Calculated properties

HfBi (P213) by r2SCAN, intrinsic part, bands filled at 300 K → r2SCAN spin Hall conductivity with spin polarization parallel to the spin current 178 ħ/e S/cm, spin Hall conductivity (r2SCAN) -772 ħ/e S/cm
Mg2IrAg (F-43m) by r2SCAN, intrinsic part, bands filled at 300 K → r2SCAN spin Hall conductivity with spin polarization parallel to the spin current 0 ħ/e S/cm, spin Hall conductivity (r2SCAN) 497 ħ/e S/cm
PaU3MoRe (P3m1) by r2SCAN, intrinsic part, bands filled at 300 K → r2SCAN spin Hall conductivity with spin polarization parallel to the spin current 748 ħ/e S/cm, spin Hall conductivity (r2SCAN) -1231 ħ/e S/cm
monoclinic NiPt₃Si₄ (P2₁/m) by r2SCAN, intrinsic part, bands filled at 300 K → r2SCAN spin Hall conductivity with spin polarization parallel to the spin current 147 ħ/e S/cm, spin Hall conductivity (r2SCAN) 94 ħ/e S/cm
tetragonal hafnium silicon telluride (P4/nmm) by r2SCAN, intrinsic part, bands filled at 300 K → r2SCAN spin Hall conductivity with spin polarization parallel to the spin current 15 ħ/e S/cm, spin Hall conductivity (r2SCAN) -197 ħ/e S/cm
LiIrTe (P63/mmc) by r2SCAN, intrinsic part, bands filled at 300 K → r2SCAN spin Hall conductivity with spin polarization parallel to the spin current 195 ħ/e S/cm, spin Hall conductivity (r2SCAN) 663 ħ/e S/cm
TaC (P63/mmc) by r2SCAN, intrinsic part, bands filled at 300 K → r2SCAN spin Hall conductivity with spin polarization parallel to the spin current 3 ħ/e S/cm, spin Hall conductivity (r2SCAN) -472 ħ/e S/cm
triclinic CdBiSb (P1) by r2SCAN, intrinsic part, bands filled at 300 K → r2SCAN spin Hall conductivity with spin polarization parallel to the spin current 453 ħ/e S/cm, spin Hall conductivity (r2SCAN) 417 ħ/e S/cm
MgRu2Ir3 (Pmn21) by r2SCAN, intrinsic part, bands filled at 300 K → r2SCAN spin Hall conductivity with spin polarization parallel to the spin current 135 ħ/e S/cm, spin Hall conductivity (r2SCAN) -12 ħ/e S/cm
orthorhombic CdBi₂ (Pnnm) by r2SCAN, intrinsic part, bands filled at 300 K → r2SCAN spin Hall conductivity with spin polarization parallel to the spin current 142 ħ/e S/cm, spin Hall conductivity (r2SCAN) 896 ħ/e S/cm
trigonal InBi₃ (P3̄m1) by r2SCAN, intrinsic part, bands filled at 300 K → r2SCAN spin Hall conductivity with spin polarization parallel to the spin current 159 ħ/e S/cm, spin Hall conductivity (r2SCAN) 617 ħ/e S/cm
tetragonal Hf₃Si (P4₂/n) by r2SCAN, intrinsic part, bands filled at 300 K → r2SCAN spin Hall conductivity with spin polarization parallel to the spin current 55 ħ/e S/cm, spin Hall conductivity (r2SCAN) -100 ħ/e S/cm
orthorhombic W₅Mo (Cmmm) by r2SCAN, intrinsic part, bands filled at 300 K → r2SCAN spin Hall conductivity with spin polarization parallel to the spin current 129 ħ/e S/cm, spin Hall conductivity (r2SCAN) -814 ħ/e S/cm
hexagonal Hf₂BiN (P6₃/mmc) by r2SCAN, intrinsic part, bands filled at 300 K → r2SCAN spin Hall conductivity with spin polarization parallel to the spin current 447 ħ/e S/cm, spin Hall conductivity (r2SCAN) -208 ħ/e S/cm
monoclinic Ta₁₀Sb₅As₂Te (Pm) by r2SCAN, intrinsic part, bands filled at 300 K → r2SCAN spin Hall conductivity with spin polarization parallel to the spin current 226 ħ/e S/cm, spin Hall conductivity (r2SCAN) -893 ħ/e S/cm
AuSb4Te7 (P-3m1) by r2SCAN, intrinsic part, bands filled at 300 K → r2SCAN spin Hall conductivity with spin polarization parallel to the spin current 93 ħ/e S/cm, spin Hall conductivity (r2SCAN) 104 ħ/e S/cm
rock-salt protactinium nitride by r2SCAN, intrinsic part, bands filled at 300 K → r2SCAN spin Hall conductivity with spin polarization parallel to the spin current 0 ħ/e S/cm, spin Hall conductivity (r2SCAN) 73 ħ/e S/cm
tetragonal ditantalum boride (I4/m) by r2SCAN, intrinsic part, bands filled at 300 K → r2SCAN spin Hall conductivity with spin polarization parallel to the spin current 96 ħ/e S/cm, spin Hall conductivity (r2SCAN) -950 ħ/e S/cm
tetragonal Ta₈WOsSb₂ (P4̄m2) by r2SCAN, intrinsic part, bands filled at 300 K (remark: two meshes differ by 17) → r2SCAN spin Hall conductivity with spin polarization parallel to the spin current 4 ħ/e S/cm